DFT results

Formula  Case  Functional  Remark  Segregation energy from a substitutional site in bulk Ru (negative if bound) [eV]
S at the (10-12)[1-210] symmetric tilt grain boundary of hcp Ru  segregation site: most open Ru, boundary area per solute atom = 0.69 nm²  r2SCAN  this method missed its lab check  -0.45